We ran LDA on a (100)-oriented surface of yttrium iron chromium silicide (YFeCrSi2) (space group I-4m2, No. 119) (7.7 Å film) and found that its total magnetic moment per atom is 0.57 μB/atom.

We ran LDA on yttrium scandium indium nitride (Y3Sc2InN6) (space group Pmm2, No. 25) and found that its calculated band-gap energy is 0.46 eV.